3R-CaGe2 (R-3m), (11-20) surface, 9.9 Å film | LDA | vacuum work function: 3.9 eV
TiPdAl (P63/mmc), (10-10) surface, 7.7 Å film | PBEsol | vacuum work function: 4.9 eV
orthorhombic silicon carbide (Amm2), (010)-oriented surface, 15.7-Å-thick slab | vdW-DF3-opt2 | vacuum work function: 4.5 eV [measured: SiC (phase not stated): work function = 3.5 eV (apparent (Richardson) work function, thermionic emission)]
NiNb2S6 (C2/m), sheet, 2 layers | rVV10 | vacuum work function: 5.8 eV
rhombohedral Zr$_{6}$RuIn (R-3), (10-10)-oriented surface, 11.7-Å-thick slab | r²SCAN | vacuum work function: 3.6 eV
Y4SnC2Bi (P-6m2), (11-20) surface, 5.4 Å film | HSE06 | vacuum work function: 2.7 eV
MgScNi, slab model of the (001) surface, approximately 8 Å thick, indexed in the unit cell of the ordered structure | HSEsol+SOC | vacuum work function: 3.7 eV
ZrTiSi4 (P-1), (010) surface, 15.1 Å film | PBEsol | vacuum work function: 3.9 eV
CoNi$_{2}$Al$_{2}$, slab model of the (001) surface, approximately 7 Å thick, indexed in the unit cell of the ordered structure | r²SCAN | vacuum work function: 4.7 eV
Ni3Ga2Al (P4/mmm), (110) surface, 8.1 Å film | r²SCAN+rVV10 | vacuum work function: 4.8 eV
UHg2 (P6/mmm), (10-11) surface, 9.8 Å film | PBEsol+SOC | vacuum work function: 4.0 eV
monoclinic MoReS$_{3}$Te (Pm), 2D sheet, thickness of 2 layers | LDA (remark: doubtful) | vacuum work function: 4.1 eV
tetragonal MoIr$_{5}$Al$_{4}$ (P4/mmm), (101)-oriented surface, 8.6-Å-thick slab | r²SCAN | vacuum work function: 4.1 eV
Y3AlSe2, (001) film, about 13 Å thick (on the ordered crystal's own axes), with Sc for the outermost Y | optPBE-vdW | vacuum work function: 3.5 eV
hexagonal Cr$_{4}$InAlC$_{2}$ (P-6m2), (11-20)-oriented surface, 7.2-Å-thick slab | LDA (remark: doubtful) | vacuum work function: 4.0 eV
orthorhombic BaCa$_{2}$Sn (Cmcm), (001)-oriented surface, 18.0-Å-thick slab | HSE03+SOC | vacuum work function: 2.4 eV
orthorhombic SrCaGa$_{2}$ (Amm2), (010)-oriented surface, 6.2-Å-thick slab | PBEsol | vacuum work function: 2.9 eV
orthorhombic Fe$_{2}$CoNi (Pmmm), (110)-oriented surface, 6.1-Å-thick slab | PBEsol | vacuum work function: 5.0 eV
monoclinic Ca$_{8}$Mg$_{2}$Rh (C2/m), (001)-oriented surface, 6.7-Å-thick slab | LDA | vacuum work function: 2.0 eV
Nb$_{2}$Co, slab model of the (101) surface, ~10 Å thick, outermost Co replaced by Ni | BLYP | vacuum work function: 3.3 eV
orthorhombic CaLa$_{2}$Ni$_{2}$ (Cmmm), (100)-oriented surface, 8.3-Å-thick slab | r²SCAN+rVV10 | vacuum work function: 2.4 eV
tetragonal CaRuRhAs$_{2}$ (I-4m2), (100)-oriented surface, 4.1-Å-thick slab | LDA | vacuum work function: 4.8 eV
rhombohedral manganese disulfide (R-3m), 2D sheet, 1L | LDA | vacuum work function: 5.9 eV
Y$_{8}$Ag$_{2}$Ga, slab model of the (100) surface, thickness t ≈ 8 Å (ordered-cell indices), Cd substitution at the outermost Ag sites | WC | vacuum work function: 2.9 eV